Simulation summary

Calculations on the etch step (*Si)GeH3 + H2O(g) → *SiH + GeH3(OH)(g) (H2O breaking the last Ge-Si back bond) on Si(111), with one H on each top Si atom (1.15 nm² cell) with r2SCAN+rVV10 yield a bond length d_Si–H in the product for the bond formed in the reaction of 1.49 angstrom.